Q: What does LDA give for the neutral Te self-interstitial in Cr2Te3 (dichromium tritelluride) (R-3) (calculated in a cell of 30 atoms) (remark: doubtful)?
A: The electronic density of states near the Fermi level (within about 0.4 eV) is 0.695 states/eV per atom and the total spin moment ms of the cell is 1.488 μ_B.